PW6B95-D3(BJ)//ωB97X-D3(BJ) gives the gas-phase ligand exchange Sc(N(CH3)2)3 + Si2H6 → ScH(N(CH3)2)2 + CH3N(CH3)SiH2SiH3 (remark: not checked against measurements; the saddle lies below the separated products) an activation enthalpy ΔH‡ at 298 K for the singlet pathway from isolated reactants of -25.6 kJ/mol.
ωB97M-V//ωB97X-D3(BJ) gives the gas-phase protolysis Cu(dmap)2 + CH3OH → Cu(CH3O)(dmap) + Hdmap (Hdmap: 1-dimethylamino-2-propanol, dmap: 1-dimethylamino-2-propoxide) (remark: this method missed its lab check on activation energies; the saddle lies below the separated products) a 298 K activation enthalpy for the doublet channel measured from the separated-reactant asymptote of -7.8 kJ/mol.
r2SCAN-D4//ωB97X-D3(BJ) gives the gas-phase reaction Rh(acac)(COD) + CH3OH → RhH(CH3O)(acac)(COD) (acac: acetylacetonate, cod: 1,5-cyclooctadiene) (remark: the same calculation in ωB97M-V missed its lab check on activation energies) an activation enthalpy ΔH‡ at 298 K for the singlet pathway from isolated reactants of 126.1 kJ/mol.
PW6B95-D3(BJ)//ωB97X-D3(BJ) predicts that the gas-phase abstraction Cu(N,N'-diisopropylacetamidinate) + O → Cu(CH3CH(CH3)NC(CH2)NCH(CH3)CH3) + OH (iPr-amd: N,N'-diisopropylacetamidinate) (remark: the same calculation in ωB97M-V missed its lab check on activation energies; the saddle lies below the separated products) has an activation enthalpy at 298 K relative to the separated reactants on the triplet surface of -130.0 kJ/mol.
ωB97M-V//ωB97X-D3(BJ) gives the gas-phase oxidative addition Pt(CH2CHCH2)2 + HCl → PtH(CH2CHCH2)2Cl (remark: this method missed its lab check on activation energies) an activation enthalpy ΔH‡ at 298 K for the singlet pathway from isolated reactants of 90.7 kJ/mol.
PBE0-D3(BJ)//ωB97X-D3(BJ) predicts that the gas-phase abstraction Co(N,N,N',N'-tetramethylethylenediamine)Cl2 + NH2 → Co(CH3N(CH2)CH2CH2N(CH3)CH3)Cl2 + NH3 (tmeda: tetramethylethylenediamine) (remark: the same calculation in ωB97M-V missed its lab check on activation energies) has an activation enthalpy at 298 K relative to the separated reactants on the triplet surface of 51.9 kJ/mol.
PW6B95-D3(BJ)//ωB97X-D3(BJ) gives the gas-phase ligand-exchange reaction WOF4 + GeH4 → WH(O)F3 + GeH3F (remark: not checked against measurements) an activation enthalpy ΔH‡ at 298 K for the singlet pathway from isolated reactants of 100.9 kJ/mol.
r2SCAN-D4//ωB97X-D3(BJ) gives the gas-phase protolysis Ti(CH3CH(CH3)O)4 + HCl → Ti(CH3CH(CH3)O)3Cl + CH3CH(CH3)OH (remark: the same calculation in ωB97M-V missed its lab check on activation energies; the saddle lies below the separated products) an activation enthalpy ΔH‡ at 298 K for the singlet pathway from isolated reactants of -42.4 kJ/mol.
PBE0-D3(BJ)//ωB97X-D3(BJ) gives the gas-phase ligand-exchange reaction Ta(CH3O)2(CH3)3 + Al(CH3)3 → Ta(CH3O)(CH3)4 + Al(CH3O)(CH3)2 (remark: not checked against measurements; the saddle lies below the separated products) an activation enthalpy ΔH‡ at 298 K for the singlet pathway from isolated reactants of 15.3 kJ/mol.
PW6B95-D3(BJ)//ωB97X-D3(BJ) gives the gas-phase ligand exchange Ru(Me-amd)2(CO)2 + SiH(CH3)3 → RuH(Me-amd)(CO)2 + Si(CH3)3(N(C(CH3)(NCH3))(CH3)) (Me-amd: N,N'-dimethylacetamidinate) (remark: not checked against measurements; part of the path wasn't followed, so the barrier may be higher) an activation enthalpy ΔH‡ at 298 K for the singlet pathway from isolated reactants of 83.2 kJ/mol.
r2SCAN-D4//ωB97X-D3(BJ) gives the silyl-transfer reaction RuOF4 + SiHCl3 → RuO(SiCl3)F3 + HF in the gas phase (remark: not checked against measurements) an activation enthalpy ΔH‡ at 298 K for the singlet pathway from isolated reactants of 115.0 kJ/mol.
ωB97M-V//ωB97X-D3(BJ) predicts that the gas-phase formation of Ta(OH)2Br3 and HBr from Ta(OH)Br4 and H2O by protonolysis (remark: this method missed its lab check on activation energies) has an activation enthalpy ΔH‡ at 298 K for the singlet pathway from isolated reactants of -1.6 kJ/mol.